compound, symmetry, system, functional, remark, static dielectric constant ε_0, measured
monoclinic Na2N2C2SO, Pm, -, r²SCAN+D3(BJ), -, 6.6, -
Sr2CAs2ClBr, Cm, -, DFT-PBEsol, doubtful, 12.2, -
monoclinic ScK2SbS4, P2/m, -, DFT-PBEsol, -, 24.5, -
monoclinic ordered Cs3AuI1.5Br0.5, C2, -, DFT-PBEsol, -, 6.3, -
w-BN, P63mc, -, r²SCAN+D4, -, 6.8, BN (phase not stated): static permittivity 7.1
monoclinic ScGa2AsS3, Cm, -, DFT-r2SCAN, doubtful, 9.8, -
β-Y2Si2O7, C2/m, +1% (001) biaxial strain, DFT-PBEsol, -, 9.3, -
cubic SnOsNbLi, F-43m, -, DFT-r2SCAN, -, 42.8, -
monoclinic Ca4PAsBr2, P2/m, -, DFT-PBEsol, -, 13.4, -
monoclinic Be2CdRbCsO4, Cm, -, DFT-PBEsol, -, 16.6, -
BaCaSeS, P1, -, DFT-PBEsol, -, 13.6, -
SrCoO6Br, P312, "+1% uniaxial strain along [0001], other dimensions held", DFT-r2SCAN, -, 10.3, -
orthorhombic ordered Ba0.5Sr0.5O2, Cmmm, -0.5% (100) biaxial strain, DFT (LDA), -, 19.4, -
monoclinic SnHfO4, C2/c, -, DFT-r2SCAN, -, 21.1, -
NaAgF2, R-3m, -, DFT-r2SCAN, -, 5.0, -
triclinic ordered Si2.25Ge0.75N4, P1, -, DFT-PBEsol, -, 8.6, -